DFT results

At the r²SCAN level, beta1-Mg3In shows a root-mean-square Fermi speed ⟨v_F²⟩^(1/2) of 9.12 10⁵ m/s and an ωp,mid/ωp,min of 1.0.
According to r²SCAN, ThCo2Ir3 in P6/mmm has a root-mean-square Fermi speed ⟨v_F²⟩^(1/2) of 2.54 10⁵ m/s and a difference in squared plasma frequency (majority spin minus minority spin) of 0.0 eV².
According to r²SCAN, W2Mn2Al11 in P-1 has a root-mean-square Fermi speed ⟨v_F²⟩^(1/2) of 3.50 10⁵ m/s.
According to r²SCAN, L21 Au2CuAl has a root-mean-square Fermi speed ⟨v_F²⟩^(1/2) of 13.83 10⁵ m/s.
At the r²SCAN level, tetragonal Ca3Hg2 in No. 127 shows a root-mean-square Fermi speed ⟨v_F²⟩^(1/2) of 5.24 10⁵ m/s and an ωp,mid/ωp,min of 1.0.
According to r²SCAN, hexagonal KPd3B in No. 191 has a root-mean-square Fermi speed ⟨v_F²⟩^(1/2) of 7.36 10⁵ m/s and an ωp,mid/ωp,min of 1.0.
According to r²SCAN, trigonal ZrCu2P2 in No. 164 has a root-mean-square Fermi speed ⟨v_F²⟩^(1/2) of 6.35 10⁵ m/s.
At the r²SCAN level, tetragonal Ni2B in No. 140 shows a root-mean-square Fermi speed ⟨v_F²⟩^(1/2) of 3.85 10⁵ m/s and an ωp,mid/ωp,min of 1.0.
According to r²SCAN, NiP3 in Im-3 has a root-mean-square Fermi speed ⟨v_F²⟩^(1/2) of 2.88 10⁵ m/s.
At the r²SCAN level, orthorhombic Y5AlGe2 in No. 63 shows a root-mean-square Fermi speed ⟨v_F²⟩^(1/2) of 1.35 10⁵ m/s.
At the r²SCAN level, Zr3Fe8In in P-4m2 shows a root-mean-square Fermi speed ⟨v_F²⟩^(1/2) of 2.51 10⁵ m/s and a difference in squared plasma frequency (majority spin minus minority spin) of 1.6 eV².
At the r²SCAN level, La3VC3 in Cmcm shows a root-mean-square Fermi speed ⟨v_F²⟩^(1/2) of 2.62 10⁵ m/s.
At the r²SCAN level, trigonal TaSeS in No. 156 shows a root-mean-square Fermi speed ⟨v_F²⟩^(1/2) of 5.62 10⁵ m/s and a r2SCAN Drude plasma frequency averaged in the layer plane of 5.43 eV.
At the r²SCAN level, BaPaNi2P2 in P-3m1 shows a root-mean-square Fermi speed ⟨v_F²⟩^(1/2) of 2.00 10⁵ m/s.
At the r²SCAN level, CrSi2-type WAl2 shows a root-mean-square Fermi speed ⟨v_F²⟩^(1/2) of 2.40 10⁵ m/s.
At the r²SCAN level, eta-TiNi3 in P63/mmc shows a root-mean-square Fermi speed ⟨v_F²⟩^(1/2) of 3.12 10⁵ m/s.